crystal  symmetry  system  measured  theory  calculated VBM–CBM gap [eV]
InGaAl2S6  P-3m1  -  -  PBE+D2  1.0
KGe₃P₃  Pmc2₁, #26  +1.2% (001) biaxial strain  -  r²SCAN  1.2
La₂ScAlO₆  P2₁/c, #14  -  -  r²SCANh  5.9
zirconium ditelluride  Fd3̄m, #227  -  -  GGA-PBEsol  0.0
MgPbSSe  R3m, #160  -  -  GW (G0W0@PBE)  1.3
ZrCoGe₂Si₂  R3m, #160  -  -  PW91  0.0
HfSi₃O₈  P3m1, #156  -  -  PBE0@PBE  6.9
Pd₃Ir  C2/c, #15  with the lattice vectors of Pd₃Ni  -  r²SCAN  0.0
IrCu₇  P4/mmm, #123  -1.5% [110] uniaxial strain  -  GGA-PBEsol  0.0
ordered Si₀.₃₇₅Ge₀.₆₂₅  Cm, #8  +1.5% (001) biaxial strain  -  PBE0  1.3
rock salt tin selenide  Fm3̄m, #225  -  SnSe (orthorhombic distorted rock salt): band gap = 0.9 eV (300 K, indirect)  PW91  0.0
LiIn₃  Pm3̄m, #221  with the lattice vectors of YIn₃  -  GGA-PBEsol  0.0
WMoTe4  -  sheet  -  r²SCAN  1.1
MgZn₅Se₆  P3m1, #156  under biaxial strain of +1.6% in the (101̄0) plane, other dimensions fixed  -  HSE06@PBE  2.4
AgBiGe₂P₄  I4̄, #82  -  -  PBEsol+D3(BJ)  0.0
ordered InAl₀.₅Ga₀.₅O₃  Cm, #8  +1.5% (001) biaxial strain  -  PBE0@PBE  4.3